PBEsol ΔSCF on r²SCAN+rVV10 geometries run on α-cristobalite SiO2(101) with 2.4 OSiMe3 and 2.4 OH per nm², C atom (in a molecule with no bond to the surface; bonded to H, O and 2 C) of intact adsorbed iPrOH, coverage 0.61 per nm² (remark: not checked against measurements; one of several forms of this termination) finished: core-level C 1s binding-energy shift (relative to C bonded to H, O and 2 C in gaseous iPrOH) = -0.98 eV
RPBE ΔSCF on r²SCAN+rVV10 geometries run on clean Ru(0001), C atom (in C5H5; bonded to H and 2 C, and to Ru of the surface; one of 4 alike) of the adsorbed product of the step RuCp2 → Ru(C5H5)* + C5H5*, θ = 0.99 nm⁻² (remark: not checked against measurements; the product may have lower forms) finished: ΔBE(C 1s) vs. C bonded to H, 2 C and Ru in RuCp2(g) after adding Φ of the adsorbate-free surface = -1.12 eV
PBEsol ΔSCF on r²SCAN+rVV10 geometries run on clean Mo(110), C atom (in C4H10Ga; bonded to 3 H and C; C-C 1.52 Å) of reacted GaEt3 (split into C4H10Ga (on Mo) and C2H5 (on Mo)), θ = 0.89 nm⁻² (remark: not checked against measurements; other products may be lower) finished: C 1s binding energy shift relative to C bonded to 3 H and C in gas-phase triethylgallium, after adding the work function of the adsorbate-free surface = -0.98 eV